orthorhombic La4CuIn3 (space group Pmm2), under uniaxial strain of +1% in the [010] direction | vdW-DF2 | D(E) averaged from about 0.2 eV below to about 0.2 eV above EF 1.295 states/eV per atom
1T-NbTe2 (space group P-3m1), -1.5% [1-100] uniaxial strain, lateral dimensions fixed | r2SCAN+D3(BJ) | D(E) averaged from about 0.2 eV below to about 0.2 eV above EF 0.623 states/eV per atom | Fermi velocity averaged over the Fermi surface 4.635 10⁵ m/s | E_strain 2.073 meV/atom | applied uniaxial stress (σ > 0 for tension) -1.706 GPa
Pd2CoAu (space group P4/mmm) | DFT-PBEsol | D(E) averaged from about 0.2 eV below to about 0.2 eV above EF 0.874 states/eV per atom | Fermi velocity averaged over the Fermi surface 3.539 10⁵ m/s | spin polarisation in the vicinity of the Fermi level -65.33 % | modulus of rigidity (Hill average) 65.78 GPa | isotropic Young's modulus in the Voigt–Reuss–Hill (VRH) scheme 177.7 GPa | elastic tensor component C11 302.4 GPa
tetragonal Ta2Zr2GeSi (space group P4mm), in the Ta2V2GeSi lattice | DFT (LDA) | D(E) averaged from about 0.2 eV below to about 0.2 eV above EF 0.510 states/eV per atom
tetragonal Ti2WNi (space group P4/mmm) | r2SCAN-L | D(E) averaged from about 0.2 eV below to about 0.2 eV above EF 0.919 states/eV per atom | Fermi velocity averaged over the Fermi surface 3.321 10⁵ m/s
Zr2Nb2CN3 (space group Cmmm) | vdW-DF3-opt2 | D(E) averaged from about 0.2 eV below to about 0.2 eV above EF 0.344 states/eV per atom
orthorhombic PtSi (space group Pnma), under uniaxial strain of +2% in the [001] direction | r2SCAN+SOC | D(E) averaged from about 0.2 eV below to about 0.2 eV above EF 0.247 states/eV per atom | E_strain 3.916 meV/atom | applied uniaxial stress (σ > 0 for tension) 4.005 GPa
CoRuAu2 (space group I-4m2), on the lattice of RuRhAu2 | hybrid DFT (HSE06) | D(E) averaged from about 0.2 eV below to about 0.2 eV above EF 0.387 states/eV per atom | spin polarisation in the vicinity of the Fermi level -50.18 % | maximum local spin moment 2.286 Bohr magnetons
orthorhombic Sr2IrRhN2 (space group Pmmm) | DFT-PBEsol | D(E) averaged from about 0.2 eV below to about 0.2 eV above EF 0.349 states/eV per atom | modulus of rigidity (Hill average) 54.52 GPa | isotropic Young's modulus in the Voigt–Reuss–Hill (VRH) scheme 141.1 GPa | Poisson's ratio from the Hill-averaged bulk and shear moduli 0.294 | longitudinal sound speed in the polycrystalline material 4.944 km/s | polycrystalline transverse sound velocity 2.671 km/s
tetragonal Ta2CrIr (space group P4/mmm) | DFT-PBEsol | D(E) averaged from about 0.2 eV below to about 0.2 eV above EF 0.687 states/eV per atom | Fermi velocity averaged over the Fermi surface 3.877 10⁵ m/s
orthorhombic NbAu (space group Pmma) | DFT (r2SCAN) | D(E) averaged from about 0.2 eV below to about 0.2 eV above EF 0.696 states/eV per atom
MoGeSi (space group Cmmm) | MS0 | D(E) averaged from about 0.2 eV below to about 0.2 eV above EF 0.093 states/eV per atom
orthorhombic TiAgB (space group Cmcm) | AM05 | D(E) averaged from about 0.2 eV below to about 0.2 eV above EF 0.419 states/eV per atom
cubic BaAu3Si (space group Pm-3m) | OFR2 | D(E) averaged from about 0.2 eV below to about 0.2 eV above EF 0.316 states/eV per atom | energy relative to the I4mm phase 75.71 meV/atom
tetragonal HfTiCu (space group P4/nmm) | DFT (LDA) | D(E) averaged from about 0.2 eV below to about 0.2 eV above EF 0.653 states/eV per atom
orthorhombic Ti3Mo (space group Immm) | DFT-PBEsol | D(E) averaged from about 0.2 eV below to about 0.2 eV above EF 1.351 states/eV per atom | Fermi velocity averaged over the Fermi surface 2.747 10⁵ m/s | modulus of rigidity (Hill average) 52.44 GPa | isotropic Young's modulus in the Voigt–Reuss–Hill (VRH) scheme 139.6 GPa | free-carrier plasma energy averaged over all directions 4.579 eV | direction-averaged ρλ 7.801 10⁻¹⁶ Ω m²
NaBVO4 (space group I-4) | DFT (LDA) | D(E) averaged from about 0.2 eV below to about 0.2 eV above EF 0.512 states/eV per atom | spin polarisation in the vicinity of the Fermi level 100 % | maximum local spin moment 0.907 Bohr magnetons
tetragonal Hf2NbTe2 (space group I4/mmm) | vdW-DF2 | D(E) averaged from about 0.2 eV below to about 0.2 eV above EF 0.577 states/eV per atom
orthorhombic Ti3VC3N (space group Amm2) | DFT (r2SCAN) | D(E) averaged from about 0.2 eV below to about 0.2 eV above EF 0.363 states/eV per atom
orthorhombic Sc2Mn2CoNi3 (space group Fmmm) | hybrid DFT (HSE06) | D(E) averaged from about 0.2 eV below to about 0.2 eV above EF 0.187 states/eV per atom | spin polarisation in the vicinity of the Fermi level 42.23 % | maximum local spin moment 4.137 Bohr magnetons
orthorhombic Mo4Pd (space group Fmmm) | DFT (r2SCAN) | D(E) averaged from about 0.2 eV below to about 0.2 eV above EF 0.651 states/eV per atom
orthorhombic Ti2WAl5 (space group Pmmm) | DFT (r2SCAN) | D(E) averaged from about 0.2 eV below to about 0.2 eV above EF 0.556 states/eV per atom
B2 CoGa | hybrid DFT (HSE06) | D(E) averaged from about 0.2 eV below to about 0.2 eV above EF 0.270 states/eV per atom | Fermi velocity averaged over the Fermi surface 3.713 10⁵ m/s
trigonal InGa2PSb2 (space group P3m1), in the InGa2PAs2 lattice | TASK | D(E) averaged from about 0.2 eV below to about 0.2 eV above EF 0.049 states/eV per atom
RuCoAl (space group Cmcm), -1.6% biaxial strain in the (001) plane | DFT-PBEsol | D(E) averaged from about 0.2 eV below to about 0.2 eV above EF 0.950 states/eV per atom | spin polarisation in the vicinity of the Fermi level -10.73 % | maximum local spin moment 1.468 Bohr magnetons | E_strain 8.940 meV/atom | average in-plane normal stress (+ tensile, − compressive) -7.156 GPa
orthorhombic TiPSe (space group Immm) | DFT (r2SCAN) | D(E) averaged from about 0.2 eV below to about 0.2 eV above EF 0.171 states/eV per atom
orthorhombic TiMoSi (space group Ima2) | TM | D(E) averaged from about 0.2 eV below to about 0.2 eV above EF 0.680 states/eV per atom
MoRu5 (space group P-62m) | AM05 | D(E) averaged from about 0.2 eV below to about 0.2 eV above EF 0.791 states/eV per atom
hexagonal TaGe2 (space group P6_222) | rSCAN | D(E) averaged from about 0.2 eV below to about 0.2 eV above EF 0.360 states/eV per atom
tetragonal Ti5Cu (space group P4/mmm) | r2SCAN+SOC | D(E) averaged from about 0.2 eV below to about 0.2 eV above EF 1.097 states/eV per atom
tetragonal CaZn3Ga (space group I4mm), in the SrZn3Ga lattice | HISS+SOC | D(E) averaged from about 0.2 eV below to about 0.2 eV above EF 0.346 states/eV per atom
hexagonal Ti3Ni2Zn3 (space group P-62m) | DFT-PBEsol | D(E) averaged from about 0.2 eV below to about 0.2 eV above EF 0.832 states/eV per atom | modulus of rigidity (Hill average) 56.61 GPa | isotropic Young's modulus in the Voigt–Reuss–Hill (VRH) scheme 149.5 GPa | elastic tensor component C11 219.1 GPa | elastic tensor component C12 102.0 GPa | elastic tensor component C13 107.0 GPa